Compound	Case	Theory	Remark	Result
gaseous Hf(MeCp)2⁻	quartet, anion of: bis(methylcyclopentadienyl)hafnium	ωB97X-D3(BJ)	more diffuse functions might bind the anion more	shortest Hf-C distance (center to ligand) 2.433 Å; longest Hf-C distance (center to ligand) 2.494 Å; MeCp-Hf-MeCp angle 145 degrees
gaseous HfCp2H⁻	triplet, anion of: bis(cyclopentadienyl)hydridohafnium	ωB97X-D3(BJ)	a ground state's spin is unsure; more diffuse functions might bind the anion more	shortest Hf-C distance (center to ligand) 2.439 Å; longest Hf-C distance (center to ligand) 2.511 Å; Hf-H distance (center to ligand) 1.938 Å; Cp-Hf-Cp angle 143 degrees; Cp-Hf-H angle 109 degrees
gaseous Hf(vinyl)4⁺	doublet, rearranged, cation of: tetravinylhafnium	ωB97X-D3(BJ)	-	shortest Hf-C distance 2.140 Å
gaseous HfCp2(OH)2	-	PBE0-D3(BJ)	-	shortest Hf-C distance (centre to ligand) 2.516 Å; longest Hf-C distance (centre to ligand) 2.543 Å; Hf-O distance (centre to ligand) 1.981 Å; intrinsic atomic orbital charge on the central Hf 1.46 e; Bader charge on the central Hf 2.42 e